DFT results

compound	case	method	remark	result
SiC	Ni migration by the interstitial mechanism, 4H, charge 0	RPA+ on HSE06's orbitals	this method missed its lab check	migration barrier (within the (0 0 1) plane) 1.85 eV
silicon	substitutional zinc (Zn_Si)	HSE06	-	net spin moment (charge 0) 2 μB; net spin moment (charge -1) 1 μB; net spin moment (charge -2) 0 μB